Cs2TeO3 (caesium tellurite) [P-3] was studied in DD-RSH-CAM with spin-orbit coupling, where its calculated excess of the least direct gap over the band gap by DD-RSH-CAM equals 0.13 eV. Within DD-RSH-CAM with spin-orbit coupling, PbTi2GeO6 [R3] is found to have a calculated excess of the least direct gap over the band gap by DD-RSH-CAM of 0.54 eV.